PBEsol on r2SCAN+rVV10 geometries gives a freestanding (011)-oriented ZrO2 thin film 12 cation layers thick, cut from the ferroelectric orthorhombic Pca2_1 phase (polar axis: c, supercell: 1×2, negative-to-positive face transfer: 1 O²⁻ per 76 Å²) (remark: not checked against measurements; the bare film is only metastable) an energy change from the bare film (per pair of charges put on the faces, negative if favorable) of -3.126 eV.